First-principles data

Ti3Co3Ge2Si (P3), neutral germanium-site vacancy (VGe) (next to 3 Co and 6 Ti), 27-atom supercell, referenced to the pure elements / DFT (PBE) (remark: doubtful: it includes the strain energy of another functional's geometry) / formation enthalpy: 2.53 eV
6H-ZnS (P6_3mc) / HSE06@PBE / calculated lowest direct bandgap: 3.603 eV [experiment: band gap = 3.84 eV (6H)]
Nb3CP2 (R32), neutral interstitial oxygen (O_{i}), 24-atom supercell, referenced to the pure elements / DFT (PBE) (remark: doubtful: it includes the strain energy of another functional's geometry) / formation enthalpy: -2.09 eV
GeSi5N8 (I-4), antimony at the silicon position (SbSi) (site 2 of 2), on 1 of 10 sublattice sites / DFT (PBE) / lattice parameter a: 6.618 angstrom / lattice parameter c: 6.747 angstrom / mean dopant–neighbour distance over the 4 closest atoms: 2.121 angstrom / lattice volume change on a per-atom basis: 5.059 %
CaV2O6 (C2/m), (110) slab, 10.4 Å thick film / DFT (PBE) / E_vac − E_CBM: 4.76 eV
MgZnO2 (P3m1), neutral zinc-site vacancy (VZn), 36-atom supercell, referenced to the pure elements / DFT (PBE) / formation enthalpy: 5.52 eV
β-Si3N4, (0001) slab, 7.3 Å thick film / DFT (r2SCAN) / valence band maximum below the vacuum level: 6.00 eV
HgZn3Te3Se (Cm) / Stillinger-Weber (force field) / V/N: 28.2 Å^3/atom